1. tetragonal SrCaFe2O5 (strontium calcium iron oxide) [No. 123]: r2SCAN magnetic moment per atom 1.1 μB per atom
2. trigonal LiNiPO4·3H2O [No. 143], compare: mixture: PBEsol PBEsol equilibrium volume 7.83 Å^3/atom, formation energy calculated with the PBEsol functional -1.425 eV atom⁻¹, maximum local magnetic moment (PBEsol) 1.59 μ_B